DFT results

According to HSE06 hybrid DFT, Nb2O8RuW (Cmmm) has a DOS near EF (about ±0.4 eV) of 0.159 states/eV per atom.
At the optB88-vdW level, a neutral Pd-on-Mg antisite in MgPt4PdSb (P4/mmm) (28-atom cell) shows a DOS near EF (about ±0.4 eV) of 0.553 states/eV per atom.
At the SCAN+rVV10 level, a neutral Fe-on-Co antisite in Fe5Co (P4/mmm) (24-atom cell) shows a DOS near EF (about ±0.4 eV) of 0.705 states/eV per atom, a spin polarisation near the Fermi level of -24.42 %, a total magnetization of the cell of 58.93 μ_B and a maximum site-projected spin moment of 2.667 μ_B.
At the r2SCAN meta-GGA level, Ru substituting for Fe in La2FeIr3P4 (P-4m2) (1 in 4) shows a DOS near EF (about ±0.4 eV) of 0.431 states/eV per atom.